Simulation summary

* BeS (100)/SnSe (010) [Cmcm] interface: r2SCAN+rVV10 with HSE06 band edges valence offset (film less substrate) -0.95 eV, conduction offset (film less substrate) 2.64 eV
* Pb (001) on top of Ni₂Si (101): r2SCAN+rVV10 work of separation 1.71 J/m², work of adhesion (at most twice the metal's surface energy) 0.93 J/m², contact angle 0 degrees, spacing 1.96 Å
* ScPt3 on AlGaSb2(110): r2SCAN interface energy 0.35 J/m²
* Pm-3m LaSn3(110) on I-42d ZnSnP2(110): r2SCAN+rVV10 with HSE06 band edges (remark: this method failed a lab check: a barrier's change between two metals on one substrate) electron barrier 0.85 eV, hole barrier 0.87 eV